Computed values

When MgLaLuSiO6 (space group R3) is calculated with r²SCAN+D3(BJ)-ATM (remark: doubtful: it includes the strain energy of another functional's geometry), the mixing energy relative to MgLa2SiO6 and MgLu2SiO6 in the R-3 structure is 26.96 meV/atom.